Computed values

- SnAs2Te4 [C2/m]: r2SCAN+rVV10 lattice constant a 7.230 angstrom, lattice parameter b 4.165 angstrom, unit cell dimension c 13.77 angstrom, crystallographic density D_x 6.335 g/cc, average nearest-neighbor distance ⟨d_NN⟩ 2.928 angstrom, average distance between Sn and its 6 nearest neighbours 3.102 angstrom
- Ti3Cu2Al4 [C2/m]: HSE06 D(E) averaged from about 0.2 eV below to about 0.2 eV above E_F 0.407 states/eV per atom
- Li2CN2(100) surface [I4/mmm], film 5.5 angstroms in thickness: LAK ionization energy 5.0 eV
- CoPdSn2(10-10) surface [P-3m1], film 6.8 angstroms in thickness: r2SCAN D(E) averaged from about 0.2 eV below to about 0.2 eV above E_F 0.625 states/eV per atom
- NbW3Mo6(010) surface [P2_1/m], film 8.9 angstroms in thickness: r2SCAN+SOC work function φ 4.7 eV
- Mg2ZrPt3 [P4/mmm]: HISS D(E) averaged from about 0.4 eV below to about 0.4 eV above E_F 0.345 states/eV per atom
- WMo2S5Te [P3m1], neutral W-on-Te antisite, 36-atom cell: LDA (remark: doubtful: the moment doesn't fit the electron count, so bands are partly filled on this k-mesh) theoretical largest E_g near the Fermi energy 0.258 eV, theoretical energy separation between the highest filled and lowest empty states 0.000 eV
- WCo4Al [P-3m1], (10-10) surface, 8.0 Å film: PBEsol work function φ 4.5 eV
- K2NaI3(100) surface [Immm], film 9.5 angstroms in thickness: SCAN+rVV10 electron affinity (EA) 1.8 eV
- Ti2GaN [R3m]: r2SCAN D(E) averaged from about 0.2 eV below to about 0.2 eV above E_F 0.444 states/eV per atom, Fermi-surface average of v_F 3.610 10⁵ m/s
- BaPt2Al2 [P4/nmm], (100) surface, 8.9 Å film: MS1 (remark: doubtful: it includes the strain energy of another functional's geometry) surface energy γ 0.9 J m-2
- AgGaTe2(11-20) surface [R3m], film 8.9 angstroms in thickness: rMS-RPBEl (remark: doubtful: it includes the strain energy of another functional's geometry) surface energy γ 0.0 J m-2
- Cs3RbNa2As2 [P3m1], (11-20) surface, 5.4 Å film: PBEsol ionization energy 2.0 eV
- Zr2Ti3VN8 [Cm]: GFN1-xTB (tight binding) (remark: doubtful: it relaxed to a cell whose proportions differ from the given one's by over 8%) ΔE_mix vs. Cmcm ZrTi2N4 and Cmcm ZrV2N4 -38.99 meV/atom
- PtNiCu6 [C2/m]: MACE-MPA-0 (machine-learned potential) K_0 152 GPa
- GaAlN2(100) surface [Pca2_1], film 10.9 angstroms in thickness: MACE-MPA-0 (machine-learned potential) surface energy γ 1.8 J m-2
- Zr3As2, (001)-oriented slab, thickness ≈ 10 Å, Ta substituted for the outermost Zr: HSE06 D(E) averaged from about 0.2 eV below to about 0.2 eV above E_F 0.479 states/eV per atom
- MgNiSi(010) surface [Pnma], film 11.9 angstroms in thickness: HSE06 theoretical energy band gap 0.0 eV
- SrCrF5 [C2/c], neutral F interstitial, 28-atom cell, from the pure elements: HSE06 (remark: doubtful: it includes the strain energy of another functional's geometry) defect formation enthalpy ΔH_f 0.6 eV
- ilmenite-type MgGeO3 [R-3], Te substituting for Mg, 1 in 8: vdW-DF3-opt1 theoretical energy separation between the highest filled and lowest empty states 0.696 eV
- Mg2Al3B10 [P6/mmm], Ga atom occupying an Al lattice site (site 1 of 2), with 8.33% gallium: r2SCAN D(E) averaged from about 0.4 eV below to about 0.4 eV above E_F 0.097 states/eV per atom
- Hf4Mn2Fe5Co [C2/m]: HSE06 theoretical energy band gap 0.0 eV
- SrCuMnTe3 [P2_1/m], neutral Mn on the Cu site, 24-atom host supercell: LDA D(E) averaged from about 0.4 eV below to about 0.4 eV above E_F 0.469 states/eV per atom, spin polarization near E_F 55.30 %, net spin magnetisation per cell 22 μ_B, maximum site-projected spin moment 4.003 μ_B
- BaSr3S4 [Cmmm], Se atom occupying a S lattice site (next to 2 Ba and 4 Sr), 1 out of 16: r2SCAN0 theoretical largest E_g near the Fermi energy 4.210 eV, theoretical energy separation between the highest filled and lowest empty states 4.210 eV